First-principles data

Crystal & Space group & Case & Method & Remark & Result \\
\hline
ordered Mg$_{0.25}$Zn$_{0.75}$Se & P$\bar{4}$3m, #215 & - & r2SCAN & - & largest longitudinal e 0.07 C/m²; largest longitudinal d 1.0 pC/N; largest shear d 1.8 pC/N; size of hydrostatic d 0.0 pC/N; largest longitudinal g 13.5 mV m/N; largest thickness coupling k2 0.1 % \\
Sr5(AsO4)3F & P63/m & holes & r²SCAN + SOC & The holes are so heavy that they may hop rather than move in bands, which the calculation assumes & Seebeck coefficient at 300 K (doping 1e+18 per cm³) 744 μV/K; Seebeck coefficient at 300 K (doping 1e+19 per cm³) 545 μV/K; Seebeck coefficient at 300 K (doping 1e+20 per cm³) 348 μV/K; Seebeck coefficient at 300 K (doping 1e+21 per cm³) 159 μV/K \\